We ran DFT-PBEsol on Cd5S2Se3 (I4/mmm) and found that its density of states N(E) averaged over approximately EF ± 0.2 eV is 0.212 states/eV per atom.

We ran DFT-PBEsol on Mn2Fe3Pt2Co (Pmm2) (remark: doubtful) and found that its density of states N(E) averaged over approximately EF ± 0.2 eV is 0.714 states/eV per atom and its near-EF spin polarization is -9.69 %.

When V3Re3Sb2 (R32) is calculated with DFT (r2SCAN), the density of states N(E) averaged over approximately EF ± 0.2 eV is 0.703 states/eV per atom.

We ran DFT (LDA) on Cu3AsS3Se (Cm) ((010) plane strained biaxially by -2.25%) and found that its density of states N(E) averaged over approximately EF ± 0.2 eV is 0.151 states/eV per atom.

We ran r2SCAN+D3(BJ) on KOsOBr4 (C2/m) (-0.8% [001] uniaxial strain) and found that its density of states N(E) averaged over approximately EF ± 0.2 eV is 0.852 states/eV per atom, its E(ε) − E(0) is 0.221 meV/atom and its σ_uniaxial (tensile > 0) is -0.263 GPa.

We ran OFR2 on TiCo4Pt (F-43m) ((111)-plane biaxial strain: -1.5%, cell clamped out of plane) (remark: doubtful) and found that its density of states N(E) averaged over approximately EF ± 0.2 eV is 1.335 states/eV per atom, its near-EF spin polarization is -71.37 % and its maximum local spin moment is 1.498 μB.

We ran AM05 on Sr2LaWO6 (C2/m) ((001) plane strained biaxially by -0.5%) and found that its density of states N(E) averaged over approximately EF ± 0.2 eV is 0.411 states/eV per atom.

We ran mBEEF on CaLaAl4 (F-43m) and found that its density of states N(E) averaged over approximately EF ± 0.2 eV is 0.658 states/eV per atom.

We ran DFT-PBEsol on CsCl-type PdIn ((110) plane strained biaxially by +2.4%) and found that its density of states N(E) averaged over approximately EF ± 0.2 eV is 0.360 states/eV per atom, its average electron speed at the Fermi level is 9.802 10⁵ m/s, its E(ε) − E(0) is 9.332 meV/atom and its mean in-plane stress σ∥ (positive = tensile) is 3.896 GPa.

We ran DFT-PBEsol on Sc4In3Se (Cmmm) and found that its density of states N(E) averaged over approximately EF ± 0.2 eV is 0.645 states/eV per atom.

When cuprous oxide (Cu2O) (P4_2/mnm) is calculated with DFT (r2SCAN), the density of states N(E) averaged over approximately EF ± 0.2 eV is 0.098 states/eV per atom.

We ran DFT-PBEsol on Mg3Pd4Pb2 (P-3m1) and found that its density of states N(E) averaged over approximately EF ± 0.2 eV is 0.303 states/eV per atom.